Calculated properties

Nb2VC2 [No. 160] by r2SCAN -> heat of formation -0.58 eV atom⁻¹
indium(III) arsenide [No. 136] by HSE06 with spin-orbit coupling where it matters, over all directions -> conduction-band effective mass 0.04 m_e [observed: InAs (zincblende, F-43m): electron mass 0.023 m_e (300 K)]
brüggenite (Ca(IO3)2·H2O), (100) slab by r2SCAN -> E_vac − E_VBM 6.60 eV
Ag2HgSiSe4 [No. 31], (110) slab by r2SCAN -> surface energy γ 0.17 J/m²
PbSc2Te4 [No. 12] by r2SCAN -> magnetic moment 0.00 μB per atom
Mg2AsN3 [Cmc21] by Boltzmann equation in the hybrid HSE06 -> fractional contribution of the wave-like channel to κ_ph at T = 300 K (BTE, HSE06 force constants) 0.64 %, ratio of largest to smallest principal lattice thermal conductivity at 300 K from the phonon Boltzmann equation at the HSE06 level 1.26, HSE06 Boltzmann-transport lattice thermal conductivity κ_l along the poorest-conducting direction at 300 K 40.43 W/(m K), mode-averaged relative phonon linewidth ⟨Γ/ω⟩ (HSE06 + BTE, 300 K) 0.62 %, directionally averaged HSE06 κ_L at 300 K 44.5 W/(m K)
inverse trirutile Cr2MoO6 by r2SCAN+U -> magnetic moment 0.00 μB per atom
K2MnS2 [Ibam] by r2SCAN+rVV10 -> bulk modulus B 30 GPa
CaIrSi3 [No. 107] by r2SCAN -> degree of current spin polarization (negative when minority-spin dominated) 0.00 %, minimum plasma frequency over all directions 4.14 eV, largest principal value of the plasma frequency tensor 4.86 eV, electron mean free path–resistivity product λρ_0 15.8 10⁻¹⁶ Ω m², best-axis resistivity scaling figure of merit ρ_0 × λ 13.1 10⁻¹⁶ Ω m², ρ_0λ along the worst transport axis 17.7 10⁻¹⁶ Ω m²
Sc6Sn2O [No. 164], (20-21) slab by r2SCAN -> WF 3.53 eV
hcp Gd [P63/mmc], (10-10) surface by r2SCAN -> surface energy γ 1.01 J/m²
ErFeC2 [No. 38] by r2SCAN -> shear modulus G 98 GPa, tensile modulus 244 GPa